At the optB88-vdW//rev-vdW-DF2 level, the reaction NH3* + Cl* → NH2* + HCl* on Al/Cu-terminated θ-CuAl2(101) (remark: not checked against measurements) shows a surface reaction energy ΔE, each adsorbate in its own cell of 1.18 eV.
At the r2SCAN+rVV10//rev-vdW-DF2 level, the reaction Ir(Cp)* → Ir(cyclo[CCHCHCHCH])* + H* on Ir(100) (remark: this method puts whole depositions too far uphill; an adsorbate's ring lies on the surface, and has nearly left its metal) shows a surface reaction energy ΔE, each adsorbate in its own cell of 0.06 eV.
According to optB88-vdW//rev-vdW-DF2, *HCHO → *CH2 + *O on CO*-precovered Rh(111), 9.9 CO* nm⁻² (lateral cell area: 1.01 nm²) (remark: not checked against measurements) has a surface reaction energy ΔE, each adsorbate in its own cell of 0.38 eV.
According to r2SCAN+rVV10, the reaction O-H* + O-SiH3* → (O)2SiH2* + H2 (later ligand exchange; following O-H* + SiH3(NiPr2) → O-SiH3* + HNiPr2; the grafted Si is bonded to one O of the surface) on (101) surface of α-cristobalite SiO2 with 4.9 Q³ silanols per nm² (lateral cell size 1.63 nm²) (remark: not checked against measurements) has a ΔE_rxn (to separated products) of -0.65 eV, a reaction energy to the adsorbed products, before desorption of -0.70 eV and a ΔE for desorption of the volatile product of 0.05 eV.
According to optB88-vdW//rev-vdW-DF2, the dissociation of adsorbed Al(CH3)3 into adsorbed Al(CH3)2 and CH3 on the Al/Ni-terminated NiAl(110) surface bearing 3.7 cyclopentadienyl (Cp) per nm² (lateral cell area: 1.64 nm²) (remark: this method puts whole depositions too far uphill; it may split as it lands; an adsorbed state may be short-lived) has a surface reaction energy ΔE, each adsorbate in its own cell of 0.32 eV.
According to HSE06-D3(BJ)//r2SCAN+rVV10, the etch step (*Si)SiF3 → *SiF + SiF2(g) (SiF2 leaving; once the site has reacted with 2 HF) on Si(110):H (1 H per top Si) (1.25 nm² slab model) (remark: not checked against measurements; may include the relief of strain in an etched pit) has a reaction energy to the adsorbed products, before desorption of 0.75 eV.
According to r2SCAN+rVV10, the etch step (*Ge)2(*GeH)GeH + H(g) → (*Ge)(*GeH)GeH2 + *Ge• (H• breaking the Ge-Ge back bond) on Ge(100)-(2×1):H with one H on each dimer atom (A = 1.28 nm² per surface cell) (remark: not checked against measurements) has a reaction energy relative to the separated reactants of -1.03 eV.
At the r2SCAN+rVV10//rev-vdW-DF2 level, dissociation of adsorbed Al(CH3CH(CH2)CH3)2(Cp) into Al(CH3CH(CH2)CH3)(Cp) and CH3CH(CH2)CH3, both adsorbed, on Al-terminated Ni2Al3(10-11) (remark: this method puts whole depositions too far uphill; an adsorbate's ring lies on the surface, and has nearly left its metal) shows a surface reaction energy ΔE, each adsorbate in its own cell of -0.35 eV.
At the RPBE//rev-vdW-DF2 level, CH3OH* → CH3* + OH* over Ru(0001) precovered with 1,3-cyclohexadiene at 1.9 nm⁻² (1.59 nm² cell, chd: 1,3-cyclohexadiene) (remark: not checked against measurements) shows a surface reaction energy ΔE, each adsorbate in its own cell of -0.59 eV.